At the HSE06 on r2SCAN geometries level, an O atom (bonded to 1 In and 2 Ga at 1.78 to 2.05 Å) in non-crystalline InGaZnO4 formed by cooling at 270 kelvin per picosecond (defect-free, quenched sample 8) (remark: such values missed their lab check; a learned potential made the glass; the sign means little, as η is near 1) shows a quadrupole coupling C_Q of ¹⁷O of 5.42 MHz.